Computed values

Within HSE06, ordered Mg0.5Zn0.5Se [P-4m2] is found to have a theoretical band gap of 2.94 eV. Within G0W0 with spin-orbit coupling, BaCa2(AsO4)2 [R-3m] is found to have a theoretical band gap of 7.00 eV.